r2SCAN meta-GGA run on Zr13Pd10Cu3Sn13 (P1), neutral Zr vacancy finished: change in total cell magnetization due to one vacancy = 0.00 Bohr magnetons
r2SCAN meta-GGA run on SmGaN (P4/nmm), neutral Va_Ga defect (remark: 4f moments left out) finished: change in total cell magnetization due to one vacancy = 0.00 Bohr magnetons
r2SCAN meta-GGA run on WNiPt (P2₁/m), neutral Va_Ni defect finished: change in total cell magnetization due to one vacancy = 0.00 Bohr magnetons
r2SCAN meta-GGA run on HfTaC₂ (R-3m), neutral Va_Hf defect finished: change in total cell magnetization due to one vacancy = 0.00 Bohr magnetons
r2SCAN meta-GGA run on Ca2Cd2P2Se (R-3m), neutral Se vacancy finished: change in total cell magnetization due to one vacancy = 0.00 Bohr magnetons
r2SCAN+rVV10 run on Zr₅Pt₂Cu₃In₃Sn₂ (C2), neutral Va_Cu defect finished: change in total cell magnetization due to one vacancy = 0.00 Bohr magnetons
r2SCAN meta-GGA run on Ta₁₂MoO₃₃ (C2), neutral Va_O defect finished: change in total cell magnetization due to one vacancy = 0.33 Bohr magnetons
r2SCAN meta-GGA run on Li₆HfZr₂N₆ (P-31m), neutral Va_N defect finished: change in total cell magnetization due to one vacancy = 0.00 Bohr magnetons
r2SCAN+rVV10 run on K4AgBiSe (Imma), neutral Ag vacancy finished: change in total cell magnetization due to one vacancy = 1 Bohr magnetons
r2SCAN meta-GGA run on CaPb3Ru4O14 (R-3m), neutral O vacancy finished: change in total cell magnetization due to one vacancy = 0.24 Bohr magnetons
r2SCAN meta-GGA run on Ti₇NbN₈ (Fm-3m), neutral Va_N defect finished: change in total cell magnetization due to one vacancy = 0.00 Bohr magnetons
r2SCAN+rVV10 run on Cd6Te5S (P3m1), neutral Cd vacancy finished: change in total cell magnetization due to one vacancy = 0.00 Bohr magnetons